Computed values

r²SCAN+U predicts that rhombohedral Ca₄CoO₆ (space group R-3c) has a modulus of the oxygen nuclear quadrupole coupling e²Qq/h of 6.23 MHz and a highest-frequency O NQR line of 1.84 MHz. r²SCAN gives tetragonal GdBiCu₂O₂Se₂ (space group P4mm) a modulus of the bismuth nuclear quadrupole coupling e²Qq/h of 134 MHz, a highest-frequency Bi NQR line of 22.4 MHz, an EFG Vzz (Cu) of 0.84 ×10²¹ V/m², a Cu quadrupolar asymmetry parameter ηQ of 0.02, a modulus of the copper nuclear quadrupole coupling e²Qq/h of 4.45 MHz and a highest-frequency Cu NQR line of 2.23 MHz. r²SCAN predicts that tetragonal LaPt₂Ga₂ (space group I4/mmm) has a modulus of the gallium nuclear quadrupole coupling e²Qq/h of 8.39 MHz and a highest-frequency Ga NQR line of 4.19 MHz. r²SCAN predicts that La2InGa2 (space group Cmmm) has a modulus of the indium nuclear quadrupole coupling e²Qq/h of 98.1 MHz, a highest-frequency In NQR line of 16.3 MHz, an EFG Vzz (Ga) of 4.42 ×10²¹ V/m², a Ga quadrupolar asymmetry parameter ηQ of 0.86, a modulus of the gallium nuclear quadrupole coupling e²Qq/h of 18.3 MHz and a highest-frequency Ga NQR line of 10.2 MHz. r²SCAN predicts that tetragonal Mn₂Rh₅CuB₂ (space group P4/mbm) has a modulus of the copper nuclear quadrupole coupling e²Qq/h of 2.13 MHz, a highest-frequency Cu NQR line of 1.07 MHz, an EFG Vzz (B) of 0.47 ×10²¹ V/m², a B quadrupolar asymmetry parameter ηQ of 0.28, a modulus of the boron nuclear quadrupole coupling e²Qq/h of 0.466 MHz and a highest-frequency B NQR line of 0.236 MHz. r²SCAN gives hexagonal Hf₂GaN (space group P6₃/mmc) a modulus of the gallium nuclear quadrupole coupling e²Qq/h of 61.0 MHz, a highest-frequency Ga NQR line of 30.5 MHz, an EFG Vzz (N) of -0.19 ×10²¹ V/m², a N quadrupolar asymmetry parameter ηQ of 0.00, a modulus of the nitrogen nuclear quadrupole coupling e²Qq/h of 0.093 MHz and a highest-frequency N NQR line of 0.070 MHz. r²SCAN predicts that trigonal CaLaNi₂As₂ (space group P-3m1) has a modulus of the lanthanum nuclear quadrupole coupling e²Qq/h of 23.9 MHz, a highest-frequency La NQR line of 5.12 MHz, an EFG Vzz (Ni) of 3.21 ×10²¹ V/m², a Ni quadrupolar asymmetry parameter ηQ of 0.00, a modulus of the nickel nuclear quadrupole coupling e²Qq/h of 12.6 MHz and a highest-frequency Ni NQR line of 6.29 MHz. r²SCAN predicts that monoclinic SrPdSn (space group C2/m) has a modulus of the palladium nuclear quadrupole coupling e²Qq/h of 211 MHz, a highest-frequency Pd NQR line of 60.6 MHz, an EFG Vzz (Sn) of 15.7 ×10²¹ V/m² and a Sn quadrupolar asymmetry parameter ηQ of 0.96. r²SCAN+U gives trigonal LiPuVF₆ (space group P-31c) a modulus of the vanadium nuclear quadrupole coupling e²Qq/h of 0.302 MHz, a highest-frequency V NQR line of 0.065 MHz, an EFG Vzz (F) of 4.15 ×10²¹ V/m² and a F quadrupolar asymmetry parameter ηQ of 0.73. r²SCAN predicts that tetragonal CrRuGa (space group I4mm) has a modulus of the ruthenium nuclear quadrupole coupling e²Qq/h of 15.7 MHz, a highest-frequency Ru NQR line of 4.53 MHz, an EFG Vzz (Ga) of -3.01 ×10²¹ V/m², a Ga quadrupolar asymmetry parameter ηQ of 0.42, a modulus of the gallium nuclear quadrupole coupling e²Qq/h of 12.4 MHz and a highest-frequency Ga NQR line of 6.39 MHz. r²SCAN predicts that TiCuZnGa (space group Pmmm) has a modulus of the copper nuclear quadrupole coupling e²Qq/h of 9.04 MHz, a highest-frequency Cu NQR line of 4.72 MHz, an EFG Vzz (Zn) of 3.88 ×10²¹ V/m², a Zn quadrupolar asymmetry parameter ηQ of 0.19, a modulus of the zinc nuclear quadrupole coupling e²Qq/h of 11.4 MHz and a highest-frequency Zn NQR line of 3.41 MHz. r²SCAN gives hexagonal Au₆Zn₆Ga (space group P6/mmm) a modulus of the gallium nuclear quadrupole coupling e²Qq/h of 6.79 MHz and a highest-frequency Ga NQR line of 3.39 MHz. r²SCAN predicts that KHCO2 (space group Cmcm) has a modulus of the oxygen nuclear quadrupole coupling e²Qq/h of 8.28 MHz and a highest-frequency O NQR line of 2.43 MHz. r²SCAN+rVV10 predicts that CsNaTcCl6 (space group P-31c) has a modulus of the sodium nuclear quadrupole coupling e²Qq/h of 0.974 MHz, a highest-frequency Na NQR line of 0.487 MHz, an EFG Vzz (Tc) of -0.28 ×10²¹ V/m², a Tc quadrupolar asymmetry parameter ηQ of 0.01, a modulus of the technetium nuclear quadrupole coupling e²Qq/h of 0.869 MHz and a highest-frequency Tc NQR line of 0.145 MHz. r²SCAN gives EuAg4Sb2 (space group R-3m) a modulus of the antimony nuclear quadrupole coupling e²Qq/h of 57.7 MHz and a highest-frequency Sb NQR line of 17.3 MHz. r²SCAN+rVV10 gives monoclinic RbK₂AcCl₆ (space group P2₁/c) a modulus of the potassium nuclear quadrupole coupling e²Qq/h of 2.01 MHz, a highest-frequency K NQR line of 1.09 MHz, an EFG Vzz (Ac) of 9.35 ×10²¹ V/m² and an Ac quadrupolar asymmetry parameter ηQ of 0.66. r²SCAN+rVV10 gives orthorhombic Fr₂SiSb₂ (space group Ibam) a modulus of the antimony nuclear quadrupole coupling e²Qq/h of 413 MHz and a highest-frequency Sb NQR line of 112 MHz. r²SCAN predicts that tetragonal HfZrMnRh (space group P4mm) has a modulus of the zirconium nuclear quadrupole coupling e²Qq/h of 1.87 MHz, a highest-frequency Zr NQR line of 0.560 MHz, an EFG Vzz (Mn) of 2.21 ×10²¹ V/m², a Mn quadrupolar asymmetry parameter ηQ of 0.00, a modulus of the manganese nuclear quadrupole coupling e²Qq/h of 17.6 MHz and a highest-frequency Mn NQR line of 5.29 MHz. r²SCAN predicts that orthorhombic NbVMo (space group Imma) has a modulus of the vanadium nuclear quadrupole coupling e²Qq/h of 0.917 MHz, a highest-frequency V NQR line of 0.187 MHz, an EFG Vzz (Mo) of 6.27 ×10²¹ V/m², a Mo quadrupolar asymmetry parameter ηQ of 0.21, a modulus of the molybdenum nuclear quadrupole coupling e²Qq/h of 3.34 MHz and a highest-frequency Mo NQR line of 0.992 MHz. r²SCAN predicts that trigonal CaAl₂Si₂ (space group P-3m1) has a modulus of the aluminum nuclear quadrupole coupling e²Qq/h of 1.37 MHz, a highest-frequency Al NQR line of 0.410 MHz and an EFG Vzz (Si) of -0.01 ×10²¹ V/m². r²SCAN gives orthorhombic Y₃RuIr₂In₂Sn (space group Amm2) a modulus of the indium nuclear quadrupole coupling e²Qq/h of 64.4 MHz, a highest-frequency In NQR line of 10.7 MHz, an EFG Vzz (Sn) of 5.26 ×10²¹ V/m² and a Sn quadrupolar asymmetry parameter ηQ of 0.43. r²SCAN gives tetragonal Bi₂CmO₄I (space group P4/mmm) a modulus of the oxygen nuclear quadrupole coupling e²Qq/h of 4.34 MHz, a highest-frequency O NQR line of 1.18 MHz, an EFG Vzz (I) of 10.4 ×10²¹ V/m², an I quadrupolar asymmetry parameter ηQ of 0.00, a modulus of the iodine nuclear quadrupole coupling e²Qq/h of 172 MHz and a highest-frequency I NQR line of 51.7 MHz. r²SCAN predicts that Ba3Zn2Ga2 (space group C2/m) has a modulus of the gallium nuclear quadrupole coupling e²Qq/h of 16.6 MHz and a highest-frequency Ga NQR line of 8.79 MHz. r²SCAN+rVV10 gives trigonal Mg₂Al₂Te₅ (space group P-3m1) a modulus of the aluminum nuclear quadrupole coupling e²Qq/h of 7.09 MHz and a highest-frequency Al NQR line of 2.13 MHz.